Calculated properties

aminated m-HfO2(001) slab carrying bridge-bonded NH2 (3.8 nm⁻²) and bridge-bonded OH (3.8 nm⁻²), reaction [C6H6N]* + HfCl4 → Cl* + [C6H6N]HfCl3 at a full inhibitor layer of aniline (bound by aniline + NH2* → C6H6N* + NH3; 3.8 per nm²), 1.06 nm² cell, gas at 10 Pa; transition-state theory on rev-vdW-DF2//r²SCAN+rVV10 (remark: not checked against measurements; in the adsorbed product the ligand only bridges to the surface; no saddle was found; the products lie above the transition state; the slab has a lower form; with estimated vibrations); log10 of the net rate per site in s⁻¹, ignoring competing reactions (150 °C) -6.8; log10 of the net rate per site in s⁻¹, ignoring competing reactions (250 °C) -4.5; log10 of the net rate per site in s⁻¹, ignoring competing reactions (350 °C) -2.9
non-crystalline SiO2 with 4.1 surface OH groups per square nanometer, reaction [C8H17O3P]H* + MoCl5 → [C8H17O3P]MoCl4* + HCl at a full inhibitor layer of octylphosphonic acid (bound by OctPO3H2 + OH* → PC8H18O3* + H2O; 4.1 per nm²), less one molecule per cell,, 1.45 nm² cell, gas at 10 Pa; transition-state theory on optB88-vdW//r²SCAN+rVV10 (remark: not checked against measurements; a chelated product may be lower; from a constrained structure, not a true saddle; one patch of a glass that a learned potential made; the products lie above the transition state; the reference layer relaxed to a lower form; the slab has a lower form; with estimated vibrations); log10 of the net rate per site in s⁻¹, ignoring competing reactions (250 °C) -5.4; log10 of the net rate per site in s⁻¹, ignoring competing reactions (400 °C) -4.3; log10 of the net rate per site in s⁻¹, ignoring competing reactions (550 °C) -3.7
F-terminated TiN(111) (a full F monolayer on the sites of the next N layer), reaction F* + Hf(NEtMe)4 → NEtMe* + HfF(NEtMe)3 (Hf(NEtMe)4 = tetrakis(ethylmethylamido)hafnium), 0.93 nm² cell, gas at 10 Pa; transition-state theory on r²SCAN+rVV10 (remark: this method missed its lab check on sticking probabilities; a higher saddle may lie on the way; a structure isn't fully relaxed; crowded by its periodic images); log10 of the net rate per site in s⁻¹, ignoring competing reactions (150 °C) -17.6; log10 of the net rate per site in s⁻¹, ignoring competing reactions (250 °C) -15.4; log10 of the net rate per site in s⁻¹, ignoring competing reactions (350 °C) -13.8; log10 of the net rate per site in s⁻¹, ignoring competing reactions (450 °C) -12.7
W(110) (clean surface), reaction Ru(tmm)(CO)3 → C7H5O3Ru* + H* (by C-H scission; Ru(tmm)(CO)3 = tricarbonyl(trimethylenemethane)ruthenium) at a full inhibitor layer of aniline (bound by aniline → C6H6N* + ½ H2; 2.7 per nm²), 1.48 nm² cell, gas at 10 Pa; transition-state theory on optB88-vdW//r²SCAN+rVV10 (remark: not checked against measurements; an unconfirmed saddle; assumes that the H is carried off; with estimated vibrations); log10 of the net rate per site in s⁻¹, ignoring competing reactions (150 °C) -13.6; log10 of the net rate per site in s⁻¹, ignoring competing reactions (250 °C) -11.7; log10 of the net rate per site in s⁻¹, ignoring competing reactions (350 °C) -10.3
Ru(0001) (clean surface), reaction [C8H17S]* + Ru(EtCp)2 → EtCp* + [C8H17S]Ru(EtCp) (Ru(EtCp)2 = bis(ethylcyclopentadienyl)ruthenium) at a full inhibitor layer of 1-octanethiol (bound by OctSH → C8H17S* + ½ H2; 5.7 per nm²), less one molecule per cell,, 1.57 nm² cell, gas at 10 Pa; transition-state theory on r²SCAN+rVV10 (remark: not checked against measurements; a higher saddle may lie on the way; an inhibitor lifts off the surface, over an unknown barrier; from a constrained structure, not a true saddle; includes a rearrangement of the surface; the reference layer relaxed to a lower form; the top may be a constrained point on the way into the layer; with estimated vibrations); log10 of the net rate per site in s⁻¹, ignoring competing reactions (150 °C) -32.1; log10 of the net rate per site in s⁻¹, ignoring competing reactions (250 °C) -26.3; log10 of the net rate per site in s⁻¹, ignoring competing reactions (350 °C) -22.3